Crystal & Space group & System & Functional & Remark & Result & observed \\
\hline
CoNiAs2 & P-3m1 & -2.4% uniaxial strain along [11-20] & vdW-DF2 & - & N(E) within ~0.2 eV of EF 0.846 states/eV per atom; average Fermi velocity 3.720 10⁵ m/s; strain energy 3.088 meV/atom; uniaxial stress (tension positive) -2.554 GPa & - \\
rhombohedral Sb & - & -1.5% uniaxial strain along [1-100] & PBE & doubtful & N(E) within ~0.2 eV of EF 0.077 states/eV per atom & - \\
strontium niobium titanium oxide (Sr₂NbTiO₆) & P4/mmm & +1.5% biaxial strain in the (001) plane & PBEsol & - & N(E) within ~0.2 eV of EF 0.203 states/eV per atom; strain energy 7.019 meV/atom; mean in-plane stress σ∥ (positive = tensile) 5.804 GPa & - \\
TaW & Cmmm & - & r2SCAN & - & N(E) within ~0.2 eV of EF 0.749 states/eV per atom; average Fermi velocity 6.453 10⁵ m/s & - \\
CN₄Nb₄Ti & C2/m & +3% uniaxial strain along [100], other dimensions held & r2SCAN & - & N(E) within ~0.2 eV of EF 0.412 states/eV per atom; strain energy 13.09 meV/atom; uniaxial stress (tension positive) 13.09 GPa & - \\
zirconium ruthenium nitride (ZrRuN₂) & P4/mmm & on the lattice of ZrCrN2 & PBEsol & - & N(E) within ~0.2 eV of EF 0.730 states/eV per atom; average Fermi velocity 3.298 10⁵ m/s; spin polarisation of the electronic states near the Fermi level -21.40 %; shear modulus (VRH average) 88.95 GPa; Young's modulus (Voigt–Reuss–Hill average) 244.2 GPa; elastic modulus C11 449.9 GPa & - \\
GeSi₃TiZr & C2 & -3% biaxial strain in the (001) plane & r2SCAN & - & N(E) within ~0.2 eV of EF 0.336 states/eV per atom & - \\
palladium silicide (Pd₂Si) & P6₃/mmc & at 6 GPa & LDA & - & N(E) within ~0.2 eV of EF 0.460 states/eV per atom & - \\
cubic perovskite CaH₃Pd & - & - & PBEsol & - & N(E) within ~0.2 eV of EF 0.138 states/eV per atom & - \\
PtNiGeSi & Pm & +2% biaxial strain in the (010) plane & PBE & - & N(E) within ~0.2 eV of EF 0.384 states/eV per atom; strain energy 6.584 meV/atom; mean in-plane stress σ∥ (positive = tensile) 3.621 GPa & - \\
NaCl-type SZr & - & - & LDA & - & N(E) within ~0.2 eV of EF 0.611 states/eV per atom; average Fermi velocity 8.364 10⁵ m/s; shear modulus (VRH average) 66.10 GPa; Young's modulus (Voigt–Reuss–Hill average) 173.8 GPa; elastic modulus C11 375.8 GPa; elastic modulus C12 46.62 GPa & - \\
ZrNbN2 & P-6m2 & - & LDA & - & N(E) within ~0.2 eV of EF 0.370 states/eV per atom; average Fermi velocity 4.407 10⁵ m/s & - \\
Eu2HgIn & Fm-3m & - & LDA & doubtful & N(E) within ~0.2 eV of EF 0.659 states/eV per atom; spin polarisation of the electronic states near the Fermi level -2.80 % & - \\
platinum palladium nickel silicide (PtPdNi₂Si₄) & Pm & +2% biaxial strain in the (010) plane, other dimensions held & PBEsol & - & N(E) within ~0.2 eV of EF 0.342 states/eV per atom; strain energy 12.45 meV/atom; mean in-plane stress σ∥ (positive = tensile) 7.302 GPa & - \\
L12 FePt₃ & Pm3̄m & - & r2SCAN & not the ground state & N(E) within ~0.2 eV of EF 0.732 states/eV per atom; spin polarisation of the electronic states near the Fermi level -21.52 %; maximum spin magnetic moment on a single atom 3.486 Bohr magnetons & ordered moment = 3.3 μB (Cu3Au type, for Fe, 0 K, saturation moment) \\
cadmium tin selenide (CdSnSe₂) & P4mm & - & r2SCAN+rVV10 & - & N(E) within ~0.2 eV of EF 0.134 states/eV per atom & - \\
β-brass (CuZn) & Pm-3m & - & PBEsol & - & N(E) within ~0.2 eV of EF 0.244 states/eV per atom; average Fermi velocity 12.93 10⁵ m/s & - \\
magnesium zinc selenide (MgZnSe₂) & P4/mmm & - & LDA & doubtful & N(E) within ~0.2 eV of EF 0.164 states/eV per atom & - \\
Cu₃Co₂Ni₃ intermetallic & P4̄m2 & - & PBEsol & - & N(E) within ~0.2 eV of EF 1.202 states/eV per atom; spin polarisation of the electronic states near the Fermi level -70.29 %; maximum spin magnetic moment on a single atom 1.625 Bohr magnetons & - \\
ilmenite (FeO₃Ti) & - & -1.2% biaxial strain in the (0001) plane & PBE & - & N(E) within ~0.2 eV of EF 0.451 states/eV per atom; spin polarisation of the electronic states near the Fermi level -100 %; maximum spin magnetic moment on a single atom 3.563 Bohr magnetons; strain energy 3.508 meV/atom; mean in-plane stress σ∥ (positive = tensile) -4.223 GPa & unstrained FeO3Ti (ilmenite, R-3): ordered moment = 4 μB (for Fe) \\
simple cubic As & - & - & PBEsol & - & N(E) within ~0.2 eV of EF 0.442 states/eV per atom & - \\
PTe₂TiZr & - & 2D sheet, +1.2% uniaxial strain in its plane, at right angles to a shortest lattice vector & PBE & - & N(E) within ~0.2 eV of EF 0.443 states/eV per atom; strain energy 1.073 meV/atom; in-plane uniaxial stress (+ tensile, − compressive) 1.269 N/m & - \\
Ge₃SnZr₄ & P3m1 & -1.2% biaxial strain in the (0001) plane & PBE & - & N(E) within ~0.2 eV of EF 0.605 states/eV per atom & - \\
As₂GaIn₃N₂ & Pmm2 & - & LDA & - & N(E) within ~0.2 eV of EF 0.208 states/eV per atom & - \\
niobium tungsten sulfide (NbWS₄) & P6̄m2 & - & LDA & - & N(E) within ~0.2 eV of EF 0.448 states/eV per atom & - \\
breithauptite (NiSb) & - & -1.5% biaxial strain in the (0001) plane & PBE & - & N(E) within ~0.2 eV of EF 0.518 states/eV per atom; average Fermi velocity 6.664 10⁵ m/s; strain energy 4.798 meV/atom; mean in-plane stress σ∥ (positive = tensile) -3.166 GPa & - \\
CGe₂Si₂Ta & P3m1 & - & WC & doubtful: the cell's symmetry or starting geometry may have kept it from a lower structure & N(E) within ~0.2 eV of EF 0.347 states/eV per atom & - \\
C₂Ge₃Si₃Zr₂ & Imm2 & - & PBE & - & N(E) within ~0.2 eV of EF 0.391 states/eV per atom & - \\
copper gallium tin oxide (CuGaSn₂O₆) & R3 & - & AM05 & doubtful & N(E) within ~0.2 eV of EF 0.181 states/eV per atom & - \\
K₂Al₃Ga₃ intermetallic & R3m & on the lattice of K2In3Ga3 & PW91 & - & N(E) within ~0.2 eV of EF 0.310 states/eV per atom & - \\
lanthanum iron aluminum oxide (La₂FeAlO₆) & P4/mmm & - & PBE & - & N(E) within ~0.2 eV of EF 0.257 states/eV per atom; spin polarisation of the electronic states near the Fermi level -57.95 % & - \\
tungsten telluride (WTe₂) & - & 2D sheet & optB86b-vdW & - & N(E) within ~0.2 eV of EF 0.163 states/eV per atom & - \\